Calculated properties

- amorphous HfO2 with 6.7 OH/nm², trimethylgallium adsorbed on a full inhibitor layer of aniline (bound by aniline + OH* → C6H6N* + H2O; 4.2 per nm²), less one molecule per cell,, 1.19 nm² of surface per supercell: r2SCAN+rVV10 (remark: one patch of a glass that a learned potential made) shortest distance from the molecule's Ga to an inhibitor's H 2.66 Å, height of the precursor's Ga above the undisturbed layer's top heavy atom -1.2 Å, net Bader charge of the adsorbed molecule -0.01 e
- W(110) (clean surface), tetrakis(dimethylamido)molybdenum adsorbed on a full inhibitor layer of aniline (bound by aniline → C6H6N* + ½ H2; 2.7 per nm²), 1.48 nm² of surface per supercell: rev-vdW-DF2//r2SCAN+rVV10 (remark: not checked against measurements) molecular adsorption energy (negative if bound) -0.71 eV
- alpha-cristobalite SiO2(101) with a surface Cl concentration of 4.9 atoms nm⁻², reaction Cl* + Hf(MeCp)2Me(OMe) → Me* + Hf(MeCp)2Cl(OMe) (Hf(MeCp)2Me(OMe) = methoxo(methyl)bis(methylcyclopentadienyl)hafnium), 1.63 nm² of surface per supercell: r2SCAN+rVV10 Hf-Cl distance at the transition state (a bond that the reaction forms) 3.56 Å, C-Si distance at the transition state (a bond that the reaction forms) 1.95 Å, Cl-Si distance at the transition state (a bond that the reaction breaks) 2.27 Å, lower bound on the transition state's imaginary frequency 24 cm-1
- a-MoO3 with 4.1 OH/nm² (Mo native oxide model), reaction RuCp2 → Ru(C5H5)* + C5H5* (RuCp2 = bis(cyclopentadienyl)ruthenium), 1.46 nm² of surface per supercell: optB88-vdW//r2SCAN+rVV10 (remark: not checked against measurements; one patch of a glass that a learned potential made) reaction energy (from the separated reactants to the adsorbed products) 1.23 eV
- Cu(111) (clean surface), reaction Mo(PhEt)2 → MoC8H10* + C8H10* (Mo(PhEt)2 = bis(ethylbenzene)molybdenum), 1.48 nm² of surface per supercell: optB88-vdW//r2SCAN+rVV10 (remark: not checked against measurements; a structure isn't fully relaxed) reaction energy (from the separated reactants to the adsorbed products, with the surface annealed) -1.45 eV
- TiN (100), bare, SiH3(NSi2H6) adsorbed on a full inhibitor layer of aniline (bound by aniline → C6H6N* + ½ H2; 4.5 per nm²), less one molecule per cell,, 1.78 nm² of surface per supercell: transition-state theory on r2SCAN+rVV10 (remark: not checked against measurements; with estimated vibrations) Arrhenius activation energy of molecular desorption (250 °C) 1.22 eV, log10 of the prefactor of molecular desorption in s⁻¹ (250 °C) 20.0, log10 of the rate constant of molecular desorption in s⁻¹ (150 °C) 5.4, log10 of the rate constant of molecular desorption in s⁻¹ (250 °C) 8.2, log10 of the rate constant of molecular desorption in s⁻¹ (350 °C) 10.1
- Ru(0001) (clean surface), reaction C3H8ClSi* → CH2* + C2H6ClSi* at a full inhibitor layer of chlorotrimethylsilane (bound by SiMe3Cl → SiC3H8Cl* + ½ H2; 2.5 per nm²), 1.57 nm² of surface per supercell: r2SCAN+rVV10 (remark: this method missed its lab check on layers' densities and losses; some of the layer's molecules broke further as it was packed) activation barrier 0.03 eV
- bare cubic TaN(100), distorted, HfCl4 adsorbed on a full inhibitor layer of (dimethylamino)trimethylsilane (bound by SiMe3(NMe2) → SiC5H14N* + ½ H2; 1.9 per nm²), less one molecule per cell,, 1.54 nm² cell: transition-state theory on rev-vdW-DF2//r2SCAN+rVV10 (remark: not checked against measurements; its electronic state is in doubt; the ideal slab's distortion is peculiar to this cell; with estimated vibrations) Arrhenius activation energy of molecular desorption (250 °C) 2.63 eV, log10 of the rate constant of molecular desorption in s⁻¹ (150 °C) -13.4, log10 of the rate constant of molecular desorption in s⁻¹ (250 °C) -7.4, log10 of the rate constant of molecular desorption in s⁻¹ (350 °C) -3.3
- amorphous Al2O3 with 7.2 OH/nm², reaction C7H18NO3Si* + H* → C7H19NO3Si at a full inhibitor layer of (3-aminopropyl)triethoxysilane (bound by APTES + H* → SiC7H18NO2* + C2H6O; 0.9 per nm²), 1.11 nm² of surface per supercell: transition-state theory on ωB97M-V//r2SCAN+rVV10 (remark: r2SCAN+rVV10 missed its lab check on layers' densities and losses; one patch of a glass that a learned potential made; the slab has a lower form) Arrhenius activation energy of the forward reaction (250 °C) 0.79 eV, log10 of the rate constant of the forward reaction in s⁻¹ (250 °C) 5.5, log10 of the reverse rate constant in s⁻¹ (250 °C) 10.9, Arrhenius activation energy of desorption of the gaseous product (250 °C) 1.94 eV, log10 of the rate constant of desorption of the gaseous product in s⁻¹ (250 °C) 1.0
- Si(100)-2×1 fully covered by H–Si–Si–NH2 dimers with the same orientation along the row, reaction N-H* + Ru(dmbd)(CO)3 → N-Ru(CO)3(dmbd·H)* (Ru(dmbd)(CO)3 = tricarbonyl(2,3-dimethylbutadiene)ruthenium), 1.18 nm² of surface per supercell: r2SCAN+rVV10 length of the new H-C bond in the product 1.11 Å, length of the new Ru-N bond in the product 2.04 Å
- amorphous Si3N4 with 4.3×10¹⁴ cm⁻² NH2 and 4.3×10¹⁴ cm⁻² NH, reaction N-H* + Ru(acac)2(CO)2 → N-Ru(acac)(CO)2* + Hacac (Ru(acac)2(CO)2 = bis(acetylacetonato)dicarbonylruthenium), at a gas pressure of 10 Pa, in a 2.33 nm² simulation cell: transition-state theory on r2SCAN+rVV10 (remark: this method missed its lab check on sticking probabilities; its edge-sharing tetrahedra may be unusually reactive; one patch of a glass that a learned potential made; the saddle may be that of another motion; the slab has a lower form) log10 of the net rate per site in s⁻¹, ignoring competing reactions (150 °C) -10.6, log10 of the net rate per site in s⁻¹, ignoring competing reactions (250 °C) -8.1, log10 of the net rate per site in s⁻¹, ignoring competing reactions (350 °C) -6.9, log10 of the net rate per site in s⁻¹, ignoring competing reactions (450 °C) -6.3
- amorphous Ta2O5 with 4.7 OH per nm², carrying the product of O-H* + Ru(acac)2(CO)2 → O-Ru(acac)(CO)2* + Hacac, H2 adsorbed, 1.27 nm² cell: optB88-vdW//r2SCAN+rVV10 (remark: not checked against measurements; one patch of a glass that a learned potential made; the precursor's own reaction is doubtful; the reference surface relaxed to a lower form; the slab has a lower form) molecular adsorption energy (negative if bound) -0.12 eV
- hydroxylated monoclinic ZrO2(-111), with 4.5 bridging OH per nm², carrying the product of O-H* + Ru(cymene)(chd) → O-Ru(cymene)(chd·H)*, reaction Ru(cymene)(chd·H)* + H2 → Ru(chd·H)(H2)* + cymene (with the co-reactant's H-H bond parted), at a gas pressure of 10 Pa, in a 1.33 nm² simulation cell: transition-state theory on HSE06-D3(BJ)//r2SCAN+rVV10 (remark: not checked against measurements; a higher saddle may lie on the way; a lower path may exist; the adsorbed product is no minimum; the saddle covers only part of the step) log10 of the net rate per site in s⁻¹, ignoring competing reactions (150 °C) -14.3, log10 of the net rate per site in s⁻¹, ignoring competing reactions (250 °C) -9.9, log10 of the net rate per site in s⁻¹, ignoring competing reactions (350 °C) -6.9, log10 of the net rate per site in s⁻¹, ignoring competing reactions (450 °C) -4.8
- amorphous TiO2 (4.1 OH/nm²) after the reaction O-H* + Ru(PhEt)(Et-chd) → O-Ru(PhEt)(Et-chd·H)*, reaction Ru(PhEt)(Et-chd·H)* + H2 → Ru(Et-chd·H)(H2)* + PhEt (with the co-reactant's H-H bond parted), at a gas pressure of 10 Pa, in a 1.46 nm² simulation cell: transition-state theory on HSE06-D3(BJ)//r2SCAN+rVV10 (remark: not checked against measurements; a lower path may exist; an approximate top, which may be no true saddle; one patch of a glass that a learned potential made; the precursor's own reaction is doubtful) Arrhenius activation energy of the reaction from the adsorbed state (250 °C) 1.24 eV, log10 of the rate constant of the reaction from the adsorbed state in s⁻¹ (250 °C) -0.1, log10 of the reaction probability per collision (250 °C) -12.4
- amorphous WO3 with 4.1 OH per nm² (a model of tungsten's native oxide), carrying the product of O-H* + Mo(NtBu)2(NMe2)2 → O-Mo(NtBu)2(NMe2)* + HNMe2, reaction Mo(NtBu)2(NMe2)* + H2 → MoH(NtBu)(NHtBu)(NMe2)*, 1.46 nm² of surface per supercell: rev-vdW-DF2//r2SCAN+rVV10 (remark: not checked against measurements; one patch of a glass that a learned potential made; the precursor's own reaction is doubtful) activation barrier (from the adsorbed state) 1.59 eV, transition-state energy (relative to the separated reactants) 1.49 eV, reaction energy (from the separated reactants to the adsorbed products) -0.10 eV
- Mo(110) (clean surface), reaction [C4H9S]* + Mo(CO)6 → [C4H9S]Mo(CO)5* + CO at a full inhibitor layer of butanethiol (bound by BuSH → C4H9S* + ½ H2; 5.9 per nm²), at a gas pressure of 10 Pa, in a 1.54 nm² simulation cell: transition-state theory on rev-vdW-DF2//r2SCAN+rVV10 (remark: not checked against measurements; a structure isn't fully relaxed; from a constrained structure, not a true saddle; with estimated vibrations) log10 of the rate constant of the reaction from the adsorbed state in s⁻¹ (250 °C) -39.3